Computed values

Crystal & Symmetry & System & Theory & Result & lab value \\
\hline
AlEuGeH & P3m1, trigonal & - & r²SCAN & crystallographic density D$_x$ 5.80 g/cm³; decomposition energy (negative if stable) -62 meV atom⁻¹; atomisation energy per atom 3.64 eV per atom; DOS(E$_F$) 0.02 per eV per atom & - \\
half-Heusler NiSbY & - & - & r²SCAN & ΔE for the lowest-energy site swap of two unlike atoms 7.10 eV & - \\
fangite (AsS$_4$Tl$_3$) & - & - & HSE & calculated E$_{gap}$ 2.18 eV & band gap 1.8 eV \\
delafossite AgLuO$_2$ & R$\bar{3}$m, rhombohedral & - & r²SCAN & magnetic moment 0.00 μB per atom & - \\
AuF$_6$Na & R$\bar{3}$, rhombohedral & - & r²SCAN & calculated E$_{gap}$ 2.89 eV & - \\
Cl|Ge3Si1|Cl with 10×10¹² electrons per cm² & - & - & our DFT code (LDA, charged gate) & Stark shift of the band gap 51 meV; applied gate bias -0.255 V & - \\
GaAs containing 10^18.85 Be atoms/cm³, grown at 900 °C and anion richness 0.54 (0 = anion-poor, 1 = anion-rich) & - & - & VASP (PBEsol with hybrid band edges) & log10 of the free hole concentration p in cm⁻³ 18.85; acceptor ionization energy 0.0202 eV; log₁₀(compensating charge density/cm⁻³) 15.69; μ − μ$_{sat}$ -0.647 eV & - \\
CoSb$_2$U & I4/mmm, tetragonal & - & r²SCAN & crystallographic density D$_x$ 10.06 g/cm³; decomposition energy (negative if stable) 27 meV atom⁻¹; atomisation energy per atom 4.25 eV per atom; DOS(E$_F$) 0.54 per eV per atom & - \\
Ac$_2$BrF$_5$ & P$\bar{3}$, trigonal & - & r²SCAN & rigidity modulus 18 GPa; Young's modulus 46 GPa & - \\
Hf2PdH2 & I4/mmm & (112) surface & r²SCAN & E$_{surf}$ 1.75 J m-2 & - \\
Si: silicon with 2 Pd and 1 H added, in charge state −1, structure 736fd6 & - & - & our DFT code (PBEsol) & energy relative to the initial configuration -0.35 eV & - \\
WS$_2$ with a MoS$_2$ content of 25% and niobium doping of 10^20.5 cm⁻³, for a growth temperature of 1025 °C and an anion share of 1 & - & - & VASP (PBEsol with hybrid band edges) & log10 of the free hole concentration p in cm⁻³ 20.50; acceptor ionization energy 0.184 eV; μ − μ$_{sat}$ 0.0987 eV & - \\